{"compound": "FeCo2Pb3", "space_group": "Pmma", "method": "r²SCAN", "rigidity modulus [GPa]": 31, "elastic modulus [GPa]": 82}
{"compound": "triclinic Gd3Y13O24", "space_group": "P1, triclinic", "system": "nitrogen interstitial defect (N_i)", "method": "r²SCAN", "net spin moment change of the simulation cell after inserting one nitrogen atom [Bohr magnetons]": -1}